DFT results

Compound  Symmetry  Case  Functional  Remark  Result
CsCl-type AlPt  -  -  HSE  -  mean density of states in a window of roughly ±0.4 eV centred on EF 0.267 states/eV per atom
NaTl3Cu4Te2O12  C2/m  Ag substituting for Cu, 1 in 8  r²SCAN  not the ground state; doubtful: the cells may be in different spin or electronic states, so their differences needn't come from the stated change  cell spin magnetic moment 6 Bohr magnetons
ZnPd9Zr2  P4/mmm, No. 123  Ti-for-Zr substitution (Ti(Zr)), 1/4 substitution  HSE  -  substitution energy 1.0 eV
La8Ir3PdAu4  R-3m  -  HSE12  -  mean density of states in a window of roughly ±0.4 eV centred on EF 0.469 states/eV per atom
Ti3Fe8Pt  P3m1  neutral Ti vacancy (next to 12 Fe and 4 Ti), 36-atom cell, from the pure elements  GGA-PBEsol  doubtful  formation enthalpy 4.0 eV
Cu2CoGeS4  I-42m  B substituting for Ge, 1 in 4  GGA-PBEsol  not the ground state; doubtful: the moment doesn't fit the electron count, so bands are partly filled on this k-mesh  mean density of states in a window of roughly ±0.4 eV centred on EF 0.512 states/eV per atom; spin polarization near the Fermi level -24.03 %; cell spin magnetic moment 9.883 Bohr magnetons; largest local spin magnetic moment μ_spin 1.814 Bohr magnetons
Ga2TiZr2 (100) surface  P4/mbm, No. 127  3.5 Å slab  r2SCAN+D3(BJ)-ATM  -  net magnetic moment μ 0.7 μB per atom
Pb2Ca  Pnma, No. 62  -  r²SCAN  -  density 8.131 g cm⁻³; average nearest-neighbor distance 3.214 Å; a 9.193 Å; cell length b 6.966 Å; unit cell dimension c 11.60 Å; Ca–neighbour distance averaged over the 9 closest atoms 3.434 Å
RbSO2H  C2/m  Se substituting for O (site 2 of 3), 1 in 16  HSE  doubtful: the cell isn't fully relaxed  calculated widest gap in the density of states around EF 3.572 eV; calculated ε(lowest unoccupied) − ε(highest occupied) 3.572 eV
CrFe2Pt9  P4/mmm  neutral Cr-on-Pt antisite (site 2 of 4), 48-atom cell  r²SCAN  not the ground state  mean outward relaxation of the nearest neighbours around the defect -0.014 Å; largest displacement magnitude among host-lattice atoms 0.066 Å
InAg5Au4  C2/m, No. 12  -  GGA-PBEsol  -  G_VRH 26.71 GPa; Young's modulus (Voigt–Reuss–Hill average) 75.13 GPa; polycrystalline Poisson's ratio ν (Hill average) 0.406; longitudinal sound speed in the polycrystalline material 3.483 km s⁻¹; isotropic aggregate VS 1.384 km s⁻¹; θD from elastic constants 180.9 K
Nb2Y2C3  P-1, No. 2  -  vdW-DF3-opt1  -  mean density of states in a window of roughly ±0.4 eV centred on EF 0.483 states/eV per atom
AlNiRuMn  F-43m, No. 216  -  PBEsol+DMFT  -  maximum PM-phase persistent d-shell moment 3.393 Bohr magnetons; maximum short-time (τ = 0) d-shell moment 3.592 Bohr magnetons
VMo2Se6  Cm, No. 8  nanosheet, 2L  HSE  doubtful  EA 5.1 eV
NiRhLaSi2 (100) surface  P4/nmm, No. 129  8.2 Å slab  vdW-DF-cx  -  calculated bandgap 0.0 eV
InPdCa2 (110) surface  P4/mmm, No. 123  5.0 Å slab  PET-OMat-S (machine-learned potential)  -  surface energy σ 0.6 J/m^2
HfZrCoSi2  I-4m2  -  HSE  -  net magnetic moment μ 0.3 μB per atom
Zn2Cd2S3Se (11-20) surface  R3m, No. 160  4.0 Å slab  DFT-LDA  doubtful: it includes the strain energy of another functional's geometry  surface energy σ 0.5 J/m^2
V2WTaS8  P-6m2, No. 187  neutral H in an interstitial position (H(i)), 36-atom supercell, referenced to the pure elements  DFT-LDA  doubtful: it includes the strain energy of another functional's geometry  formation enthalpy -0.6 eV
Ni5CoFe5Mn  P4mm, No. 99  -  DFT-LDA  -  mean density of states in a window of roughly ±0.4 eV centred on EF 1.144 states/eV per atom; spin polarization near the Fermi level -4.10 %; largest local spin magnetic moment μ_spin 2.364 Bohr magnetons
Al9NbTi2 (001) surface  Immm, No. 71  11.5 Å slab  HSE  -  calculated bandgap 0.0 eV
Mn8WNb3  P3m1, No. 156  Fe-for-Mn substitution (Fe(Mn)) (site 2 of 4), 1/24 substitution  GGA-PBEsol  -  mean density of states in a window of roughly ±0.4 eV centred on EF 1.392 states/eV per atom; spin polarization near the Fermi level -1.03 %; cell spin magnetic moment 0.116 Bohr magnetons; largest local spin magnetic moment μ_spin 0.618 Bohr magnetons
Al4YMg (10-10) surface  P-3m1, No. 164  4.8 Å slab  r2SCAN+rVV10+SOC  doubtful  mean density of states in a window of roughly ±0.2 eV centred on EF 0.494 states/eV per atom
In4TaTi5 (110) surface  P4/mmm, No. 123  8.3 Å slab  r²SCAN  -  workfunction 4.3 eV